First-principles data

At the TM level, NbMo2W [P4/mmm] shows a density of states within about 0.4 eV of the Fermi level of 0.491 states/eV per atom and an energy of mixing from NbW3 and NbMo3 in the P4/mmm structure of -23.58 meV/atom.